{"formula": "Nd3LuN4", "sg": "#123", "xc": "DFT (r2SCAN)", "density [g/cm³]": 8.45, "energy above competing phases [meV/atom]": 55}
{"formula": "La4O4TeSe", "sg": "#123", "xc": "DFT (r2SCAN)", "density [g/cm³]": 6.36, "energy above competing phases [meV/atom]": 6, "cohesive energy [eV/atom]": 6.53}
{"formula": "dysprosium monoantimonide (DySb)", "sg": "#225", "xc": "r2SCAN+rVV10", "density [g/cm³]": 8.06, "energy above competing phases [meV/atom]": -293, "states at Fermi level [per eV per atom]": 0.11}
{"formula": "NaNH2", "sg": "Cmcm", "observed": "NaNH2 (Fddd): density 1.4 g/cm³", "xc": "r2SCAN+D3", "density [g/cm³]": 1.86}
{"formula": "Ti2NbO2N3", "sg": "Cmcm", "xc": "DFT (PBEsol)", "density [g/cm³]": 4.67}
{"formula": "NbOF3", "sg": "Cmcm", "xc": "r2SCAN+rVV10", "density [g/cm³]": 4.30, "energy above competing phases [meV/atom]": -42, "cohesive energy [eV/atom]": 5.72}
{"formula": "TlGe2SbSe6", "sg": "P1", "xc": "r2SCAN+rVV10", "density [g/cm³]": 5.43, "cohesive energy [eV/atom]": 3.26}
{"formula": "lutetium monotelluride (LuTe)", "sg": "#187", "xc": "r2SCAN+rVV10", "density [g/cm³]": 9.23, "cohesive energy [eV/atom]": 4.87, "states at Fermi level [per eV per atom]": 0.37}
{"formula": "Au2P3", "sg": "#12", "xc": "DFT (r2SCAN)", "density [g/cm³]": 8.42, "energy above competing phases [meV/atom]": -36, "cohesive energy [eV/atom]": 3.57, "states at Fermi level [per eV per atom]": 0.02}
{"formula": "YRe2SiC", "sg": "#63", "xc": "DFT (r2SCAN)", "density [g/cm³]": 10.74, "energy above competing phases [meV/atom]": -29, "cohesive energy [eV/atom]": 6.84, "states at Fermi level [per eV per atom]": 0.43}
{"formula": "YAsTe4", "sg": "#99", "xc": "r2SCAN+D4", "density [g/cm³]": 6.43, "energy above competing phases [meV/atom]": 86, "states at Fermi level [per eV per atom]": 0.26}
{"formula": "Ba2Sr2Ti3GeO12", "sg": "Pn-3m", "xc": "DFT (PBEsol)", "density [g/cm³]": 5.95}
{"formula": "IrPtP", "sg": "#216", "xc": "DFT (r2SCAN)", "density [g/cm³]": 15.68, "energy above competing phases [meV/atom]": 131, "cohesive energy [eV/atom]": 5.75, "states at Fermi level [per eV per atom]": 0.64}
{"formula": "LaCu2", "sg": "#191", "xc": "DFT (r2SCAN)", "density [g/cm³]": 7.13, "energy above competing phases [meV/atom]": -45, "cohesive energy [eV/atom]": 4.10, "states at Fermi level [per eV per atom]": 0.58}
{"formula": "LiGa", "sg": "#123", "xc": "DFT (r2SCAN)", "density [g/cm³]": 4.14, "cohesive energy [eV/atom]": 2.48, "states at Fermi level [per eV per atom]": 0.306}
{"formula": "YbPd3H", "sg": "#221", "xc": "DFT (r2SCAN)", "density [g/cm³]": 11.75, "energy above competing phases [meV/atom]": 17, "cohesive energy [eV/atom]": 3.99}
{"formula": "Tl2Sb", "sg": "#140", "xc": "DFT (r2SCAN)", "density [g/cm³]": 9.14, "energy above competing phases [meV/atom]": 62, "cohesive energy [eV/atom]": 2.21, "states at Fermi level [per eV per atom]": 0.35}
{"formula": "magnesium iodate (Mg(IO3)2)", "sg": "#4", "xc": "DFT (r2SCAN)", "density [g/cm³]": 4.62, "energy above competing phases [meV/atom]": -116, "cohesive energy [eV/atom]": 3.34}
{"formula": "NaSnN", "sg": "#186", "xc": "DFT (r2SCAN)", "density [g/cm³]": 4.89, "energy above competing phases [meV/atom]": 17, "cohesive energy [eV/atom]": 3.21}
{"formula": "CsCuF4", "sg": "#140", "xc": "r2SCAN+rVV10", "density [g/cm³]": 4.06, "energy above competing phases [meV/atom]": 85, "cohesive energy [eV/atom]": 3.57}
{"formula": "Rb2PdI2Br4", "sg": "#139", "xc": "r2SCAN+rVV10", "density [g/cm³]": 4.70, "energy above competing phases [meV/atom]": 7, "cohesive energy [eV/atom]": 2.72}
{"formula": "Ba2MnS3", "sg": "Pnma", "xc": "r2SCAN+rVV10", "density [g/cm³]": 4.39, "energy above competing phases [meV/atom]": -14, "cohesive energy [eV/atom]": 4.90}
{"formula": "LaFe12B6", "sg": "R-3m", "xc": "DFT (r2SCAN)", "density [g/cm³]": 7.13, "energy above competing phases [meV/atom]": 78, "cohesive energy [eV/atom]": 5.27, "states at Fermi level [per eV per atom]": 0.61}
{"formula": "Na3MnO4F2", "sg": "#5", "xc": "r2SCAN+rVV10", "density [g/cm³]": 2.69, "cohesive energy [eV/atom]": 4.01}
{"formula": "Hf2In2CCl2", "sg": "R-3m", "xc": "r2SCAN+rVV10", "density [g/cm³]": 7.29, "energy above competing phases [meV/atom]": 78, "cohesive energy [eV/atom]": 5.30, "states at Fermi level [per eV per atom]": 0.33}
{"formula": "Cs2SrCdBr6", "sg": "#164", "xc": "r2SCAN+rVV10", "density [g/cm³]": 4.24, "cohesive energy [eV/atom]": 3.24}
{"formula": "MAX-phase Ti2GaN", "observed": "density 5.73 g/cm³ (hexagonal, calculated from lattice parameters)", "xc": "DFT (PBEsol)", "density [g/cm³]": 5.88, "states at Fermi level [per eV per atom]": 0.41}
{"formula": "LiSr2NiN2", "sg": "Pmmm", "xc": "hybrid DFT (HSE06)", "density [g/cm³]": 4.30}
{"formula": "hafnium titanate (HfTiO4)", "sg": "#13", "observed": "HfTiO4 (Pbcn): density 7.21 g/cm³", "xc": "DFT (r2SCAN)", "density [g/cm³]": 7.68, "cohesive energy [eV/atom]": 7.28}
{"formula": "ZrTi3Sn2C2", "sg": "#156", "xc": "DFT (r2SCAN)", "density [g/cm³]": 6.58, "energy above competing phases [meV/atom]": 24, "cohesive energy [eV/atom]": 5.98, "states at Fermi level [per eV per atom]": 0.48}
{"formula": "Li2AgGa3", "sg": "#141", "xc": "DFT (r2SCAN)", "density [g/cm³]": 5.78, "energy above competing phases [meV/atom]": 79, "cohesive energy [eV/atom]": 2.62, "states at Fermi level [per eV per atom]": 0.23}
{"formula": "Li2Pb2O5", "sg": "C2/m", "xc": "DFT (r2SCAN)", "density [g/cm³]": 7.46, "energy above competing phases [meV/atom]": 81, "cohesive energy [eV/atom]": 3.85}